Simulation summary

orthorhombic ScAgGe (space group Pnma, No. 62) was studied in r2SCAN, where its permittivity at 633 nm (ε1) equals 5.6 and its permittivity at 633 nm (ε2) equals 28.

Within r2SCAN, tetragonal Mg2Rh4GaSn (space group P4/mmm, No. 123) is found to have a permittivity at 633 nm (ε1) of 0.71 and a permittivity at 633 nm (ε2) of 19.

tetragonal Ca5Mg2Zn2Ga (space group P4/mbm, No. 127) was studied in r2SCAN, where its permittivity at 633 nm (ε1) equals -8.5 and its permittivity at 633 nm (ε2) equals 9.0.

Ta5Rh (space group C2/m) was studied in r2SCAN, where its permittivity at 633 nm (ε1) equals -8.7 and its permittivity at 633 nm (ε2) equals 30.

tetragonal LaAu2GeSi (space group I4mm, No. 107) was studied in r2SCAN, where its permittivity at 633 nm (ε1) equals 5.0 and its permittivity at 633 nm (ε2) equals 19.

Within r2SCAN, C15 NbCo2 (space group Fd-3m, No. 227) is found to have a permittivity at 633 nm (ε1) of -1.3 and a permittivity at 633 nm (ε2) of 28.

Within r2SCAN, TlTe2O6 (space group Fd-3m) is found to have a permittivity at 633 nm (ε1) of 0.15 and a permittivity at 633 nm (ε2) of 0.82.

orthorhombic Rh6AuGa5 (space group Cmmm, No. 65) was studied in r2SCAN, where its permittivity at 633 nm (ε1) equals 3.1 and its permittivity at 633 nm (ε2) equals 19.

Within r2SCAN, monoclinic Pd2GeSi (space group P21/m, No. 11) is found to have a permittivity at 633 nm (ε1) of 3.9 and a permittivity at 633 nm (ε2) of 19.

Within r2SCAN, orthorhombic Y3Cu6Sn5 (space group Immm, No. 71) is found to have a permittivity at 633 nm (ε1) of 0.25 and a permittivity at 633 nm (ε2) of 21.

Ni3Sn-type cerium trialuminide was studied in r2SCAN, where its permittivity at 633 nm (ε1) equals -4.0 and its permittivity at 633 nm (ε2) equals 24.

orthorhombic Rh2AuZn3 (space group Cmmm, No. 65) was studied in r2SCAN, where its permittivity at 633 nm (ε1) equals -2.3 and its permittivity at 633 nm (ε2) equals 20.

Within r2SCAN, Sc6C2NS3 (space group C2/m) is found to have a permittivity at 633 nm (ε1) of 12 and a permittivity at 633 nm (ε2) of 3.3.

Within r2SCAN, hexagonal Nb2Ni3Ge (space group P63/mmc, No. 194) is found to have a permittivity at 633 nm (ε1) of -1.1 and a permittivity at 633 nm (ε2) of 25.

Within r2SCAN, tetragonal Rh4Zn3Ga (space group I4/mmm, No. 139) is found to have a permittivity at 633 nm (ε1) of 0.62 and a permittivity at 633 nm (ε2) of 14.

tetragonal TaNbW2 (space group P4/mmm, No. 123) was studied in r2SCAN, where its permittivity at 633 nm (ε1) equals -4.3 and its permittivity at 633 nm (ε2) equals 17.